First-principles data

Calculations on a $\mathrm{Pd_{Cu}}$ center in Ag$_2$CuAl$_2$ [#160] (1 in 7) with r²SCAN yield a substitution energy of -1.12 eV. Calculations on K2ZrTaO6 [Fm-3m] with HSE12 yield an electronic DOS in a window of about ±0.4 eV centered on the Fermi energy of 0.365 states/eV per atom. Calculations on CaRhIrSn$_2$ [#129] with r²SCAN yield an electronic DOS in a window of about ±0.4 eV centered on the Fermi energy of 0.485 states/eV per atom. Calculations on Hf$_2$Ge(100) [#140] (13.1 Å film) with GGA-PBEsol yield an E$_{surf}$ of 2.63 J/m^2.